Computed values

crystal  symmetry  case  theory  remark  result
(11-20) 180° domain wall in wurtzite Zn0.750Ca0.250O  -  armchair 180° wall, one random site decoration, 240 sites  r2SCAN on r2SCAN+rVV10 geometries  not checked against measurements  areal energy density of the domain wall 151 mJ/m²; mean barrier for uniform one-step translation of the domain wall without kinks or nuclei 83 mJ/m²
H-passivated Ge(100)-2×1 surface made up of H–Ge–Ge–H dimers  -  band of the scissor of CH2 bonded to C and N (mixed with the antisymmetric deformation of CH3 bonded to C; 3 modes per cell) at the reacting site after the step Ge-H* + Hf(NEtMe)4 → Ge-Hf(NEtMe)3* + HNEtMe, in-plane cell area of 1.3 nm²  r2SCAN+rVV10  not checked against measurements; this method's intensities are noisy on Si and Ge, and weak ones by twofold or more; the product may have lower forms  IIR per cell (E ⊥ surface) 0.5 km/mol
ZrNi2Al5  I4/mmm, No. 139  -  r2SCAN  not checked against measurements  aa component of the squared intraband plasma frequency, (ħω_p,aa)² 22.3 eV²; square of the intraband plasma energy along the c axis 8.11 eV²
AlMe2(OiPr) adsorbed on bare α-Al2O3(0001)  -  molecular adsorption, coverage 0.73 nm⁻²  r2SCAN+rVV10  at best metastable, as a reacted form is lower in r2SCAN+rVV10  Bader charge on the adsorbate (net, positive for electron loss) 0.07 e; adsorption-induced change in vacuum level, ΔE_vac -0.59 eV
Pt  Fm-3m  free-standing 0.9 nm thick (111) film, 4 atomic layers  r2SCAN on rescaled PBEsol geometries  not checked against measurements  energy ΔE above the bulk crystalline phase (T = 0 K) 0.349 eV per atom; (E − E_bulk)/A at 0 K (A the nominal surface area) 1.66 J m⁻²
adsorbed CH3C(O)2CHC(CH2)O on Mo(111)  -  -  r2SCAN+rVV10//rev-vdW-DF2  the same calculation in rev-vdW-DF2 missed its lab check  formation energy referenced to gas-phase CH4, H2O and H2 2.24 eV
amorphous TiO2 with 4.1 OH/nm²  -  reaction O-H* + MoCl5 → O-MoCl4* + HCl, A = 1.46 nm² per cell  HSE06-D3(BJ)//r2SCAN+rVV10  r2SCAN+rVV10 missed its lab check on barriers; includes a surface proton's move; one patch of a glass that a learned potential made  barrier height measured from the adsorbed state 0.51 eV
a free-standing (111) film of 3 cation layers cut from monoclinic (P21/c) HfO2  -  with 4 × (O replaced by 2 F) on each face per 49 Å² cell  r2SCAN+rVV10  not checked against measurements  mean QTAIM charge of the cations in cation plane 1 from the surface (top and bottom averaged) 2.74 e; mean QTAIM charge of the cations in cation plane 2 from the surface (top and bottom averaged) 2.65 e